r2SCAN+rVV10 predicts that an N atom (bonded to 2 Ru and Al of the surface) of reacted NF3 (split into N (on Al and Ru) and 3 × F (on Al and Ru)) on bare RuAl(110) (coverage 1.00 per nm²) (remark: other products may be lower) has a shortest N–Ru bond length to the surface of 1.84 Å, a distance from N to the farthest surface Ru atom bonded to it of 1.85 Å, an adsorbate–substrate bond distance d(N–Al) of 2.04 Å and a height h above the top non-H atom of the adsorbate-free slab of 1.1 Å.

r2SCAN+rVV10 gives an N atom (bonded to 3 Ru of the surface) of adsorbed atomic N on Ru(0001), with a quarter layer of O in hcp hollows (2×2) (coverage 0.99 per nm²) a shortest N–Ru bond length to the surface of 1.87 Å, a distance from N to the farthest surface Ru atom bonded to it of 1.94 Å and a height h above the top non-H atom of the adsorbate-free slab of 0.0 Å.